hydroxylated α-Al₂O₃(0001) surface with 15.3 bridging OH groups per nm², band of the antisymmetric N-C stretch of CH3 bonded to N (mixed with the bend of OH bonded to two Al; rock of CH3 bonded to N; one mode per cell) at the reacting site before the step O-H* + O-SiMe2(NMe2)* → (O)2SiMe2* + HNMe2 (earlier: SiMe2(NMe2)2 binds at O-H and loses NMe2 as HNMe2), computational cell 1.4 nm² in area
functional: r2SCAN+rVV10
average length of the stretching bonds: 1.456 Å
Cartesian IFC between the bonded atoms in the bond direction: 20.2 eV/Å²
fraction of the band's vibrational character from the assigned motion: 51 %

cleavage of the Si-C bond in SiF₃-CF₃ by aqueous F⁻, a cluster model for as-deposited and plasma-treated low-k dielectrics, 3 additional explicit H₂O, etchant at 1 mol L⁻¹, associative reaction path
functional: PBE0-D3(BJ)/SMD//B3LYP-D4
remark: this method missed its lab check
free-energy difference at 25 °C (first intermediate, an adduct, minus separated reactants): -76.1 kJ mol⁻¹
Gibbs energy at 25 °C of the second transition state, where the silicon–oxygen bond forms, referenced to infinitely separated reactants: -60.9 kJ mol⁻¹
ΔG(IM2) relative to isolated reactants (adduct, T = 25 °C): -85.2 kJ mol⁻¹
free energy of transition state 3 relative to the isolated reactants, Si-C rupture and H transfer, 25 °C: 29.0 kJ mol⁻¹
relative Gibbs energy of the post-reaction complex (25 °C, separated reactants as zero): -169.8 kJ mol⁻¹

an O vacancy with added N near the interface of amorphous HfO2 on amorphous SiO2, 5.5 Å into the amorphous HfO2 from interface 1
functional: HSE06 hybrid DFT
remark: one site in one model; not checked against measurements
dissociation energy for release of a free N atom, defect charge q = +1 in both initial and final states: 3.48 eV
dissociation energy for release of a free N atom, defect charge q = 0 in both initial and final states: 5.87 eV
nitrogen binding energy (positive when bound, relative to the free atom) for E_F at the bottom of the conduction band of amorphous HfO₂: 9.05 eV

Si–N bond cleavage by aqueous OH⁻ in the silicon nitride cluster model SiF₃-NHSiH₃, 4 additional explicit H₂O, etchant at 1 mol L⁻¹, associative reaction path
functional: PBE0-D3(BJ)/SMD//B3LYP-D4
remark: this method missed its lab check; the change with temperature is unreliable; ωB97M-V's Si-N barriers are far below those from measured etch rates
log10 of the reaction rate per bond in 1/s from the Eyring equation at 80 °C with 1 M etchant: 5.4

missing O atom near the interface of Al-doped HfO₂/SiO₂ on an Si(001) substrate, 0.8 Å into the amorphous SiO2 from interface 2, the first interface of SiO2 with HfO2, total charge 0, reaction: Si-Si + a free H atom → Si• + H-Si, or a bridge of H
functional: r2SCAN+rVV10
remark: one path at one site in one model; may include a change elsewhere in the stack; the start is hardly a minimum; not checked against measurements
E_a (forward): 0.03 eV
E_FS − E_IS: -0.88 eV

ZrSiO4 (space group I41/amd), P on Si's site next to interstitial H, charge 0
functional: r2SCAN meta-GGA
Bader charge of one Zr atom 3.2 Å from the defect center: 2.74 e
Bader charge of one Zr atom 3.5 Å from the defect center: 2.74 e
avg. Bader charge (2 O sites, 3.7 Å from defect center): -1.48 e
Bader charge of one O atom 3.8 Å from the defect center: -1.48 e
Bader charge of one O atom 4.0 Å from the defect center: -1.48 e
Bader charge of one Zr atom 4.5 Å from the defect center: 2.75 e

additional niobium atom in the amorphous Si₃N₄ matrix, in charge state +2, E_F = (E_VBM + E_CBM)/2, averaged over the most favourable site per cell
functional: HSE06 on r2SCAN geometries
remark: not checked against measurements; a learned potential made the glass; the guest binds to a flaw of the glass in some cells
dissolution energy with respect to a free Nb atom: -4.84 eV

otherwise H-covered diamond(111), reaction PH3(g) → PH2* + H* (dissociative adsorption) at two neighbouring top atoms (bare C and bare C), 0.88 nm² cell
functional: transition-state theory on ωB97M-V//r2SCAN+rVV10
remark: r2SCAN+rVV10 missed its lab check on barriers; a spin crossing wasn't calculated; its electronic state is in doubt
log10(k/s⁻¹) from the adsorbed state at 700 °C: 11.4

bixbyite In2O3 (space group Ia-3), N on O's site next to Zn on In's site, in its lowest form at each charge
functional: HSE06 hybrid DFT
remark: its two charges lie on unlike sites or axes; not checked against measurements
charge-state transition level (+3/+2) referenced to the VBM: 1.22 eV
dε(+3/+2)/dP, referenced to the VBM: -37 meV/GPa
pressure coefficient of E_C − ε(+3/+2): 74 meV/GPa

bare (0001) β-Si₃N₄, C atom (in C2F3; bonded to 2 F and C, and to Si of the surface) of reacted hexafluorobutadiene (split into C2F3 (on N and Si), C2F2 (on N and Si) and F (on Si)), coverage 0.67 × 10¹⁴ cm⁻²
functional: r2SCAN ΔSCF on r2SCAN+rVV10 geometries
remark: not checked against measurements; the surface is metastable, as it has a lower form; other products may be lower; less sure, as electrons probably drifted into a level that the hole pulls down
C 1s core-level shift with respect to C bound to 2 F and another C in gaseous C₄F₆: -1.55 eV
C 1s final-state shift vs. C with 2 F and one C as nearest neighbors in C₄F₆ vapor: -1.30 eV

ZrN (space group Fm-3m, #225), Nb solute, rich limits from the elemental reference phases or the onset of spontaneous vacancy formation, neglecting secondary compound phases
functional: PBEsol on r2SCAN geometries
remark: not checked against measurements
equilibrium interstitial diffusion activation energy Q in the Zr-rich limit, measured from its lowest-energy site: 10.29 eV
equilibrium interstitial diffusion activation energy Q in the N-rich limit, measured from its lowest-energy site: 13.27 eV

aqueous cleavage of the Si-O bond of Si(OH)2F-OH by two HF, reactants plus 3 explicit H2O, preformed etchant complex conc. 1 M, associative mechanism
functional: LC-ωPBE-D3(BJ)/SMD//B3LYP-D4
remark: this method missed its lab check
ΔG(separated reactants → reactant complex) at 25 °C: 20.4 kJ mol⁻¹
ΔG‡(TS1) relative to separated reactants (Si–F formation + 4 H transfers, 25 °C): 46.7 kJ mol⁻¹
ΔG(separated reactants → intermediate adduct) at 25 °C: 17.9 kJ mol⁻¹
ΔG_TS2 relative to the free reactants (Si-O breaking, T = 25 °C): 32.5 kJ mol⁻¹
relative Gibbs energy of the post-reaction complex (25 °C, separated reactants as zero): -2.1 kJ mol⁻¹

the reaction Ir(hfac)(CO)2* → Ir(CO)2* + hfac* on Ir(211) precovered with 7.7 NH per nm², 1.82 nm² cell, hfac: hexafluoroacetylacetonate
functional: RPBE//rev-vdW-DF2
remark: an adsorbed state may be short-lived; it may split as it lands; the barrier may be far too high, as the path may not begin at the reactant's lowest pose; DFT didn't follow the whole path; the reactant is unbound in this method, so this means little
transition-state energy relative to the adsorbed reactant: 0.30 eV

InGaZnO₄ (amorphous, quench rate = 3 K/ps), O atom (bonded to 1 In, 1 Ga and 1 Zn; 3.99 Å from the defect) at an O vacancy with one H 2.1 Å away (charge -1; as H on metal; the missing O was bonded to 2 In, 1 Ga and 1 Zn; the metals nearest to the vacant site are In at 1.3 Å, In at 2.1 Å, Ga at 2.3 Å, Zn at 2.7 Å and Ga at 3.4 Å)
functional: r2SCAN meta-GGA
remark: not checked against measurements; a learned potential made the glass; metals trap two of the electrons, and in HSE06 such forms are almost never as stable as charge +1; without the cell's charged background, about 0.2 eV higher per unit of positive charge; with the core hole its sign may differ
ΔE_B(O 1s, initial state) with respect to the pristine-film O average: 0.07 eV
initial-state O 1s core-level binding energy shift relative to the same atom in the defect-free structure: 0.07 eV

NbN (space group P-6m2, #187), vacancy-mediated migration of Rh, on the Nb sublattice, in a pair with one Nb vacancy
functional: r2SCAN meta-GGA
q_Bader(Rh) at the transition state: 0.34 e
transition-state rhodium magnetic moment: 0 Bohr magnetons
V_rel (saddle point): -1.6 Å^3
nearest rhodium-nitrogen distance at the transition state: 2.17 Å
nearest rhodium-niobium distance at the transition state: 2.64 Å

short-circuited W(110)/Pca2_1-Hf₀.₅Zr₀.₅O₂(001)/W(110) heterostructure, 8 cation planes thick, ordered alloy, bcc W strained to fit the film, single domain, polarization counted from cubic fluorite, with Ge in place of all the outermost cations at its top interface, polarized toward the top interface
functional: PBEsol with a finer k-mesh on r2SCAN+rVV10 geometries
remark: the same calculation in HSE06 missed its lab check; an interface reacted
E_C − E_F at the interface that the polarisation points away from: 1.25 eV
φ_Bn at the interface where P points from the film into the electrode: 1.18 eV
p-type SBH (polarization away from the interface): 2.78 eV
hole barrier Φ_h at the interface with positive bound polarization charge: 2.85 eV

ordered Hf₀.₅Zr₀.₅O₂ (space group Pc, #7), N–Sr defect pair (N_O–Sr_Hf), alloy with ordered site occupancies, energetically preferred defect structure taken separately for each charge
functional: r2SCAN meta-GGA
remark: the supercell may bias an open shell's anisotropy; not checked against measurements
strain derivative of the defect formation energy, dE_f/dε, for biaxial tension in the (001) plane, q = +2, E_F at the VBM: -270 meV/%
formation energy strain slope, uniaxial tension ∥ [100], q = +2, E_F − E_VBM = 0: -174 meV/%

m-phase Hf₀.₇₅Zr₀.₂₅O₂ (P21/c) with a titanium content of 6.25% of all cations, fully relaxed, single Hf₂₃Zr₇Ti₂O₆₄ SQS
functional: r2SCAN+rVV10
remark: not checked against measurements
ε_∞ (mean): 4.78

Zn at the Σ5 symmetric tilt grain boundary with [001] tilt axis and (310) GB plane in bcc W, one impurity atom per 0.79 nm²
functional: r2SCAN meta-GGA
remark: this method missed its lab check
solute binding energy at the most stable site relative to a substitutional site in bulk W, negative if bound: -0.61 eV

MoC (space group P-6m2, #187), Ag substituting for Mo (Ag_Mo), rich limits from the elemental reference phases or the onset of spontaneous vacancy formation, neglecting secondary compound phases
functional: optB86b-vdW on r2SCAN geometries
remark: not checked against measurements
heat of solution of bulk silver at the Mo-rich limit: 5.08 eV
heat of solution of bulk silver at the C-rich limit: 4.63 eV

gas-phase DEA to AsCl₂(hmds) forming AsCl₂⁻ + hmds, hmds: bis(trimethylsilyl)amido
functional: PBE0-D3(BJ)//ωB97X-D3(BJ)
remark: not checked against measurements; a ground state's spin is unsure
thermochemical threshold E_th(0 K): 1.47 eV

the gas-phase ligand exchange TiH3Cl + SiH4 → TiH4 + SiH3Cl
functional: transition-state theory with Eckart tunneling on ωB97M-V//ωB97X-D3(BJ)
remark: not checked against measurements
log10 of the high-pressure-limit rate constant (cm³ molecule⁻¹ s⁻¹) at 100 °C: -27.0
log10 of the high-pressure-limit rate constant (cm³ molecule⁻¹ s⁻¹) at 200 °C: -23.8
log10 of the high-pressure-limit rate constant (cm³ molecule⁻¹ s⁻¹) at 300 °C: -21.8
log10 of the high-pressure-limit rate constant (cm³ molecule⁻¹ s⁻¹) at 400 °C: -20.4

bare AlN(10-10), reaction N2H4 → NHNH2* + H* (dissociative adsorption), 0.93 nm² cell
functional: ωB97M-V//r2SCAN+rVV10
remark: not checked against measurements
binding energy before reaction (negative if bound): -2.57 eV
overall reaction energy, from the separated reactants to the product: -3.29 eV
reaction energy at the most stable site found, from separated reactants to product: -3.68 eV

cleavage of the Ge–Si bond by aqueous NH₂O⁻ in the GeH(SiH₃)₂-SiH₃ cluster model of SiGe, 3 more waters included explicitly, 1 mol dm⁻³ etchant, proceeds directly with no adduct
functional: PBE0-D3(BJ)/SMD//B3LYP-D4
remark: this method missed its lab check; ωB97M-V's barriers for Ge and SiGe are far above those from measured etch rates
Gibbs free energy of activation ΔG‡ at 25 °C for the greatest climb from the reactants or any previously reached minimum: 142.2 kJ mol⁻¹
log10 of the reaction rate per bond in 1/s from the Eyring equation at 25 °C with 1 M etchant: -12.1